DFT results

* zinc-blende GaP (space group F-43m), interstitial Mg, charge +2, no free-carrier scattering: HSE06 (partly with r2SCAN force constants) + T-matrix and Boltzmann transport (remark: the same calculation in r2SCAN missed its lab check on dopants that give free carriers; the defect's scattering is probably a little low) threshold defect concentration (lowering the lattice thermal conductivity at 300 K by 10%) 9.2e+18 cm⁻³, threshold defect concentration (lowering the lattice thermal conductivity at 300 K by 50%) 1.4e+20 cm⁻³
* cyclo[C(CHCH)CHCHCHCH] adsorbed on Ru(0001): rev-vdW-DF2 shortest bond from adsorbate C to surface Ru 2.06 Å, longest C-C bond length within the adsorbate 1.48 Å
* non-crystalline Si₃N₄ with 4.3 surface NH₂ and 4.3 surface NH per square nanometer, reaction SiH2I2 → SiH2I* + I*, 1.16 nm² of surface per supercell: HSE06-D3(BJ)//r2SCAN+rVV10 (remark: r2SCAN+rVV10 missed its lab check on barriers; its edge-sharing tetrahedra may be unusually reactive; one patch of a glass that a learned potential made; the slab has a lower form) transition-state energy (relative to the separated reactants) -0.35 eV
* Si-doped wurtzite Al₀.₇₅Sc₀.₂₅N with Si on 6.25% of cation sites and charge-compensating vacancies on 2.08% of cation sites, 0 GPa, Al₃₂Sc₁₂Si₃N₄₈ quasirandom supercell, single configuration: r2SCAN+rVV10 effective coordination number of N 3.6, mean bond length of N 1.912 Å